Crystal & Space group & System & Functional & Remark & Result \\
\hline
β-Si$_{3}$N$_{4}$ & - & defect pair of Si on the N site and Hf on the Si site, charge +3, Cs symmetry, local vibrational mode: the 3rd highest of 3 found about its light atoms, mostly of atoms other than the defect's Si, in a phonon gap & r²SCAN & further local modes may be missing; may lie within the host's longitudinal optical band & fractional contribution to the kinetic energy of the mode from one nitrogen atom located 1.87 Å from the defect silicon 0.56; fractional contribution to the kinetic energy of the mode from one nitrogen atom located 1.75 Å from the defect silicon 0.07; E$_{kin}$(atom)/E$_{kin}$(mode) for one Si at 2.48 Å from the defect Si 0.04; fractional contribution to the kinetic energy of the mode from one nitrogen atom located 1.66 Å from the defect silicon 0.04; fractional contribution of the defect's silicon atom to the kinetic energy of the mode 0.02 \\
Mo$_{2}$N & #141 & self-supporting film (orientation (001), thickness 0.4 nm), 6 atomic layers, 300 K, current along the more conductive in-plane <100> axis & r²SCAN & not checked against measurements & Sharvin conductance per unit width 4.72 G₀/nm; specific ballistic conductance G$_{b}$/A 0.923 ×10¹⁵ S/m²; ballistic conductance per unit area normalised by its bulk value 1.00; (σ/τ)/(σ/τ)_bulk at equal constant τ 1.40 \\
non-crystalline In–Ga–Zn oxide with [In]:[Ga]:[Zn] = 4:1:1 & - & Ga atom (with a share of the trapped electrons; neighbours O at 1.84, 1.89 and 1.97 Å; nearest metal In at 2.71 Å; 2.24 Å from the defect) at an O vacancy holding one H (charge -1; as H on metal; the missing O was bonded to 2 In and 2 Ga; nearest metals Ga at 1.8 Å, Ga at 2.2 Å, In at 2.3 Å, In at 2.3 Å and Ga at 3.4 Å) & HSE06 on r2SCAN geometries & such values missed their lab check; a learned potential made the glass; the structure isn't a minimum in HSE06; it may ionize in a larger cell; metals trap two of the electrons, and in HSE06 such forms are almost never as stable as charge +1 & ⁷¹Ga quadrupolar coupling constant C_Q -28.2 MHz; η (EFG) 0.60 \\
charge-compensated La/Y co-doped polar orthorhombic ZrO$_{2}$ (Pca2_1) with La on 6.25% and Y on 6.25% of cation sites and vacancies on 3.12% of O sites & - & fully relaxed (zero stress), one Zr$_{28}$La$_{2}$Y$_{2}$O$_{62}$ SQS realization, single ferroelectric domain, Voigt axes 1 ∥ long lattice vector and 3 ∥ P counted from fluorite & r2SCAN+rVV10 & not checked against measurements; the polar phase is strongly distorted; functionals disagree widely & d33 0.8 pm/V; film piezoelectric modulus d33,f under substrate clamping, along c 0.89 pm/V \\
an isolated pair of neutral Pd and Sn atoms & - & lowest electronic state found, relative to the separate atoms & scalar-relativistic LDA & not checked against measurements & interaction energy ΔE$_{int}$ at 0.35 Å 8787.8 eV; interaction energy ΔE$_{int}$ at 0.4 Å 6055.6 eV; interaction energy ΔE$_{int}$ at 0.45 Å 4369.8 eV; interaction energy ΔE$_{int}$ at 0.5 Å 3252.3 eV; interaction energy ΔE$_{int}$ at 0.6 Å 1850.4 eV; interaction energy ΔE$_{int}$ at 0.7 Å 1056.9 eV \\
freestanding (011)-oriented antipolar Pbca ZrO$_{2}$ thin film with a thickness of 7 cation layers & - & Miller indices referred to a 10.1 × 5.3 × 5.1 Å cell, clean surface & r2SCAN+rVV10 & not checked against measurements & mean d(M–O_2c) at the surface 2.01 Å; mean Bader charge q$_{B}$ of μ_2-O at the surface -1.26 e; mean d(M–O_3c) at the surface 2.15 Å; mean Bader charge q$_{B}$ of μ_3-O at the surface -1.33 e \\
aqueous cleavage of the Hf-O bond of Hf(OH)3-OTi(OH)3 (a cluster model of doped or mixed HfO2) by HF with H3O⁺ & - & 3 extra explicit H2O, [preassociated etchant] = 1 M, via initial coordination of the entering group to the metal & ωB97M-V/SMD//B3LYP-D4 & this method missed its lab check; includes the metal's uptake of water; the metal may hold too few waters; forms with a further bridge, which can be much lower, were left out & ΔE$_{el}$(separated reactants → reactant complex) -176.1 kJ mol⁻¹; electronic energy of TS1 (Hf–F bond formation) relative to the isolated reactants -152.9 kJ mol⁻¹; ΔE$_{elec}$(separated reactants → IM1, bond unbroken, new metal-bound group other than H2O) -226.7 kJ mol⁻¹; ΔE$_{elec}$ of transition state TS2 (2-fold H transfer) vs. separated reactants -170.3 kJ mol⁻¹; relative electronic energy of intermediate 2 with the bond uncleaved and a new ligand other than water at the metal center (separated reactants = 0) -193.1 kJ mol⁻¹; electronic energy ΔE of the product complex referenced to the free reactants -184.7 kJ mol⁻¹ \\
gaseous Ni(allyl)⁺ & - & singlet, cation of: (allyl)nickel & ωB97X-D3(BJ) & - & shortest centre–ligand Ni–C bond distance 1.965 Å; center-to-ligand d$_{max}$(Ni–C) 1.988 Å \\
CF3 adsorbed on Rh(111) & - & - & rev-vdW-DF2 & - & q$_{Bader}$(ads) -0.34 e; Δφ on adsorption at 1.01 nm² per adsorbate 0.41 eV; maximum harmonic vibrational wavenumber of the adsorbate 970 cm^-1 \\
layered hexagonal (held flat) ZnO with Sr on 33.3% of the cation sites & - & stress-free, one quasi-random Zn32Sr16O48 cell & GGA-PBEsol & not checked against measurements & cell length a 3.629 Å; c lattice parameter 4.896 Å \\
SiO$_{2}$ on Si$_{0.75}$Ge$_{0.25}$(001) biaxially strained to the Si lattice constant & - & Si atom (bonded to 1 H at 1.47 Å, 2 Si at 2.33 Å and 1 Ge at 2.37 Å; 1.0 Å into the Si0.75Ge0.25 from the interface) in a stack & HSE & one small model of the interface; the alloy is an ordered stand-in & ground-state IAO charge of Si 0.02 e \\
gas-phase reaction RuF2 → RuF + F & - & - & ωB97M-V//PBE0-D3(BJ) & not checked against measurements; unsure, as CCSD(T) disagrees; spin-orbit coupling is treated only roughly & BDE at 298 K 501.8 kJ mol⁻¹; reaction Gibbs free energy at 298 K and 1 bar 463 kJ mol⁻¹; reaction Gibbs free energy at 500 K and 1 bar 437 kJ mol⁻¹; reaction Gibbs free energy at 700 K and 1 bar 411 kJ mol⁻¹ \\
aqueous [MnF$_{6}$]³⁻ ion & - & octahedral geometry, quintet state & ωB97M-V/SMD//B3LYP-D4 with no outer waters & - & Mn charge in Knizia's intrinsic atomic orbital scheme 1.79 e; average net charge per F ligand from IAO population analysis -0.80 e; Mn spin population 3.79 \\
clean TiN(100) & - & ordered monolayer of the carboxylic acid C5H10O2 (R-COOH → RCOO* + ½ H2, R = butyl) & BEEF-vdW on rev-vdW-DF2 geometries & this kind of calculation missed its lab check & most favourable monolayer density in terms of energy per molecule (of 3.2, 3.74 and 4.48) 4.48 molecules/nm² \\
gas-phase dissociative electron attachment e⁻ + BCl2(NEt2) → BCl2⁻ + NEt2 & - & - & r2SCAN-D4//ωB97X-D3(BJ) & not checked against measurements & E$_{th}$ (thermochemical, 0 K) 3.85 eV \\
Co-site Si at the Σ11 symmetric tilt grain boundary with (113) boundary plane and [1$\bar{1}$0] tilt axis in fluorite CoSi$_{2}$ & - & one antisite per 0.94 nm² of boundary area & RPBE & not checked against measurements; the antisite atom relaxes over 1 Å off that site & impurity segregation energy at the most favourable site with respect to a substitutional lattice site in bulk CoSi$_{2}$ (negative = exothermic) 0.00 eV \\
gaseous GeCl3(NH2) & - & name: aminotrichlorogermane & binary-encounter-Bethe (BEB) theory on Hartree-Fock orbitals with an ωB97M-V threshold & not checked against measurements & peak electron-impact TICS 14.0 Å²; electron ionization (EI) cross-section peak energy 72 eV \\
clean amorphous InGaZnO$_{4}$ surface & - & N atom (in C8H24N4Ta; bonded to 2 C and Ta; N-C 1.45 to 1.46 Å, N-Ta 2.00 Å; one of 2 alike) of the adsorbed product of the step Ta(NMe2)5 → Ta(NMe2)4* + NMe2*, coverage = 0.86/nm2 & PBEsol ΔSCF on r2SCAN+rVV10 geometries & its lab check passed, but had no case like this; one small patch, and a learned potential made the glass; the product may have lower forms & E$_{B}$(N 1s) (adsorbate-free surface E$_{vac}$ = 0, calibrated to one experimental line) 404.03 eV \\
W$_{5}$Si$_{3}$ & #140 & C on the Si site, Wyckoff position 4a of Si & r2SCAN + defect scattering theory & not checked against measurements; may not be converged with the cell's size; spin-orbit coupling would change it & average residual resistivity per at.% over crystal directions, dilute limit 36.5 μΩ cm per at.%; a-axis residual resistivity per atomic percent in the dilute limit 33.4 μΩ cm per at.%; c-axis residual resistivity per atomic percent in the dilute limit 42.7 μΩ cm per at.% \\
amorphous Ga$_{2}$O$_{3}$ & - & O atom (bonded to 3 Ga; 3.11 Å from the defect) at an O vacancy holding two H (charge +2; as one H on metal and a hydroxyl; the missing O was bonded to 3 Ga; nearest metals Ga at 1.8 Å, Ga at 1.8 Å, Ga at 2.6 Å, Ga at 3.1 Å and Ga at 3.5 Å) & LAK on r2SCAN geometries & such values missed their lab check; a learned potential made the glass & ¹⁷O quadrupole coupling constant (C_Q) 4.83 MHz \\
reaction Al(CH3)3* + CuCl* → Al(CH3)3Cl* + Cu* on Cu(111) & - & - & rev-vdW-DF2 & this method missed its lab check; the path may rise further; a lower minimum lies just before the saddle; only an estimate, as no saddle converged; the top lies below the separated reactants or products & reaction barrier referenced to the separately adsorbed reactants 0.08 eV \\
pair of neutral Ir and Bi atoms in vacuum & - & lowest electronic state found, unrestricted calculation & scalar-relativistic Hartree-Fock & unlike r2SCAN's & twice the total spin projection (2S_z) at 0.5 Å 2; twice the total spin projection (2S_z) at 1.5 Å 2; twice the total spin projection (2S_z) at 2 Å 2; twice the total spin projection (2S_z) at 2.4 Å 0.00 \\
a-HfO$_{2}$ with a surface OH coverage of 6.7 per nm² & - & reaction O-H* + Hf(OtBu)4 → O-Hf(OtBu)3* + tBuOH (Hf(OtBu)4 = tetrakis(tert-butoxo)hafnium) at a full inhibitor layer of bis(dimethylamino)dimethylsilane (bound by SiMe2(NMe2)2 + H* → SiC4H12N* + C2H7N; 1.7 per nm²), less one molecule per cell,, supercell area 1.19 nm², p$_{gas}$ = 10 Pa & transition-state theory on HSE06-D3(BJ)//r2SCAN+rVV10 & not checked against measurements; crowded by its periodic images; one patch of a glass that a learned potential made; with estimated vibrations & base-10 logarithm of the per-site net rate in s⁻¹ at 150 °C, assuming no competing reactions 4.0; base-10 logarithm of the per-site net rate in s⁻¹ at 250 °C, assuming no competing reactions 3.6; base-10 logarithm of the per-site net rate in s⁻¹ at 350 °C, assuming no competing reactions 2.0 \\
the aqueous conversion of [AlCl2(OH)(H2O)3] (octahedral, singlet) to [AlCl2(OH)(H2O)2] (trigonal bipyramidal, singlet) & - & balanced by liquid water & LC-ωPBE-D3(BJ)/SMD//B3LYP-D4 with no outer waters & not checked against measurements & standard Gibbs free energy change at 25 °C -7.6 kJ mol⁻¹ \\